Simulation summary

Task: estimate the MS-B86bl result for Co4Ag3Si4 [I-43m].
Answer: formation energy 0.0 eV/atom

Q: What does PET-OMat-S (machine-learned potential) give for PbCoNb [F-43m]?
A: The formation energy is 0.1 eV/atom.

Task: estimate the rev-vdW-DF2 result for AgFeI4 [I-4] (remark: not the ground state; doubtful: it includes the strain energy of another functional's geometry).
Answer: formation energy -0.4 eV/atom

Task: estimate the MACE-MPA-0 (machine-learned potential) result for V4Mo [I4/m].
Answer: formation energy -0.1 eV/atom

Task: estimate the OFR2 result for Au2Ca2AsSb [P3m1].
Answer: formation energy -0.9 eV/atom

Q: What does DFT (LDA) give for Al3InNi4 [P4/mmm]?
A: The formation energy is -0.6 eV/atom.

Q: What does DFT-PBEsol give for ZrAu2Ga [I4/mmm]?
A: The formation energy is -0.5 eV/atom.

Task: estimate the WC result for Zn2HgCd3Te6 [Cm] (remark: doubtful: it includes the strain energy of another functional's geometry).
Answer: formation energy -0.3 eV/atom

Task: estimate the DFT-HSE06 result for AlIn4Sb3P2 [Cm] (remark: doubtful: it includes the strain energy of another functional's geometry).
Answer: formation energy -0.3 eV/atom

Task: estimate the DFT-HSE06 result for K5PS [P4/mmm].
Answer: formation energy -0.6 eV/atom

Q: What does optB88-vdW give for In4SiGe3O14 [P1] (remark: doubtful: it includes the strain energy of another functional's geometry)?
A: The formation energy is -2.0 eV/atom.

Q: What does PET-OMat-S (machine-learned potential) give for Pb3CdSe4 [Pm-3m]?
A: The formation energy is -0.5 eV/atom.